DFT results

A15 V3Ge, uniaxial strain ∥ [110]: +1.5% by DFT-HSE06 (remark: doubtful: the cells may differ in a second way, such as a distortion that only some of them made, so their differences needn't come from the stated change) → N(E) within ~0.2 eV of E_F 0.827 states/eV per atom, strain energy per atom -0.095 meV atom⁻¹, uniaxial tensile stress (negative in compression) 2.645 GPa
D019 WCo3 [P63/mmc], -2.4% biaxial strain in the (0001) plane by HSEsol → N(E) within ~0.2 eV of E_F 0.202 states/eV per atom, spin polarization P close to the Fermi level -21.72 %, maximum local spin moment 1.087 μB
indium monotelluride [Fm-3m], uniaxial strain ∥ [110]: +1% by DFT (LDA) → N(E) within ~0.2 eV of E_F 0.435 states/eV per atom, mean Fermi speed 10.64 10⁵ m/s, strain energy per atom 0.383 meV atom⁻¹, uniaxial tensile stress (negative in compression) 0.456 GPa
InHf2N [R-3m], uniaxial strain ∥ [11-20]: +2% by WC → N(E) within ~0.2 eV of E_F 0.417 states/eV per atom, mean Fermi speed 4.291 10⁵ m/s